At the LDA level, Al3B3N5P [P3m1] shows a density of states within about 0.4 eV of the Fermi level of 0.066 states/eV per atom. At the PBEsol level, Mo3AlC2 [P63/mmc] (+2.4% biaxial strain in the (0001) plane, other dimensions held) shows a density of states within about 0.4 eV of the Fermi level of 0.728 states/eV per atom, an energy relative to the unstrained cell of 22.24 meV/atom and a mean in-plane stress, positive in tension of 11.25 GPa. At the r2SCAN+rVV10 level, WTe3O12 [Pm] (on the lattice of WMo3O12) (remark: doubtful) shows a density of states within about 0.4 eV of the Fermi level of 0.217 states/eV per atom. At the LAK level, TiTaO4 [Pmn21] shows a density of states within about 0.4 eV of the Fermi level of 0.360 states/eV per atom, a spin polarisation near the Fermi level of 50.60 % and a largest spin moment on one atom of 0.480 μB.